Computed values

With r2SCAN+rVV10 with HSE06 band edges, we obtain for Au(111)/Th3P4(110), coincidence cell 2 (remark: this method failed a lab check: a barrier's change between two metals on one substrate) an n-type Schottky barrier of -0.143 eV and a p-type Schottky barrier of 0.689 eV.
Calculations on the IrSi–InAs(001) interface with r2SCAN with HSE06 band edges (remark: this method failed a lab check: a barrier's change between two contacts on one III–V crystal; this method failed a lab check: a barrier's change between two nitrides or other such compounds on Si or Ge) yield an n-type Schottky barrier of -0.721 eV and a p-type Schottky barrier of 0.970 eV.
With r2SCAN+rVV10 with HSE06 band edges, we obtain for Fm-3m Au(100) on Imma SiB3(010) (remark: this method failed a lab check: a barrier's change between two metals on one substrate) an n-type Schottky barrier of 0.975 eV and a p-type Schottky barrier of 1.21 eV.
With r2SCAN+rVV10 with HSE06 band edges, we obtain for Al(100)/Cu3TaSe4(100) (remark: this method failed a lab check: a barrier's change between two metals on one substrate) an n-type Schottky barrier of 0.799 eV and a p-type Schottky barrier of 1.60 eV.
With r2SCAN+rVV10 with HSE06 band edges, we obtain for TiN(100)/BaCu2Se2(100) (remark: this method failed a lab check: a barrier's change between two metals on one substrate) an n-type Schottky barrier of 0.488 eV and a p-type Schottky barrier of 1.20 eV.
Calculations on Ag(111)/Ca2SiO4(010), coincidence cell 2 with r2SCAN+rVV10 with HSE06 band edges (remark: this method failed a lab check: a barrier's change between two metals on one substrate) yield an n-type Schottky barrier of 2.43 eV and a p-type Schottky barrier of 3.50 eV.
With r2SCAN+rVV10 with HSE06 band edges, we obtain for Al(110)/LaFeO3(100) (remark: this method failed a lab check: a barrier's change between two metals on one substrate) an n-type Schottky barrier of 1.10 eV and a p-type Schottky barrier of 2.56 eV.
Calculations on Re(0001)/LiB3O5(100), coincidence cell 2 with r2SCAN+rVV10 with HSE06 band edges (remark: this method failed a lab check: a barrier's change between two metals on one substrate) yield an n-type Schottky barrier of 3.81 eV and a p-type Schottky barrier of 4.61 eV.
Calculations on P63/mmc Zr2InN(0001) on I4/mmm Ba2PbO4(001) with r2SCAN+rVV10 with HSE06 band edges (remark: this method failed a lab check: a barrier's change between two metals on one substrate) yield an n-type Schottky barrier of -0.162 eV and a p-type Schottky barrier of 2.57 eV.
With r2SCAN+rVV10 with HSE06 band edges, we obtain for CuZn(110) in contact with HfO2(100) (polar orthorhombic hafnia type) an n-type Schottky barrier of 1.73 eV.
Calculations on Sn(100) on SiO2(0001) (quartz structure) with r2SCAN+rVV10 with HSE06 band edges yield an n-type Schottky barrier of 2.01 eV.
Calculations on LiPd(10-11)/KO(110), coincidence cell 3 with r2SCAN+rVV10 with HSE06 band edges (remark: this method failed a lab check: a barrier's change between two metals on one substrate) yield an n-type Schottky barrier of 1.61 eV and a p-type Schottky barrier of 2.63 eV.
With r2SCAN+rVV10 with HSE06 band edges, we obtain for ZrSiSe/1L PdSe2 (remark: this method failed a lab check: a barrier's change between two contacts, against spectra) an n-type Schottky barrier of 1.22 eV and a p-type Schottky barrier of 1.02 eV.
With r2SCAN+rVV10 with HSE06 band edges, we obtain for I4/mmm VNi3(001) on R-3c AlF3(01-12) (remark: this method failed a lab check: a barrier's change between two metals on one substrate) an n-type Schottky barrier of 2.28 eV and a p-type Schottky barrier of 8.47 eV.
Calculations on Ir(111)/1L GaSe with r2SCAN+rVV10 with HSE06 band edges (remark: this method failed a lab check: a barrier's change between two contacts, against spectra) yield an n-type Schottky barrier of 0.985 eV and a p-type Schottky barrier of 2.00 eV.
Calculations on P-62m TaN(10-10) on R-3 ZnTiO3(0001) with r2SCAN+rVV10 with HSE06 band edges (remark: this method failed a lab check: a barrier's change between two metals on one substrate) yield an n-type Schottky barrier of 0.614 eV and a p-type Schottky barrier of 4.15 eV.